First-principles data

With ωB97M-V/SMD//B3LYP-D4, we obtain for the transition state in the aqueous oxidation of the Ge-H bond of GeH2(GeH3)-H (a cluster model of germanium) by peracetic acid with HF (3 further explicit waters, etchant at 1 mol/L, its parts already together, one-step oxidation; at this point: Ge-O forms, H-O forms, Ge-H breaks, O-O breaks and 2 H transfers) (remark: probably too high, as this functional overestimates saddles with a long O-O bond) a Ge-H Wiberg bond order (bond to the leaving group) of 0.67, an intrinsic atomic orbital charge on the central Ge of 0.33 e, an intrinsic atomic orbital charge on the leaving H of 0.01 e and a Ge-O Wiberg bond order (forming bond) of 0.11.